Calculated properties

Q: What does PET-OMat-S (machine-learned potential) give for a neutral Nb monovacancy (VNb) in Ti2NbRh3 in P4/mmm (24-atom host supercell, chemical potentials taken from the elemental phases)?
A: The formation energy is 2.11 eV.

Task: estimate the r2SCAN result for a neutral La-on-Co antisite (LaCo) (4-fold site) in La2Co3PtAs4 in P-4m2 (30-atom host supercell, chemical potentials taken from the elemental phases) (remark: doubtful: it includes the strain energy of another functional's geometry).
Answer: formation energy 0.91 eV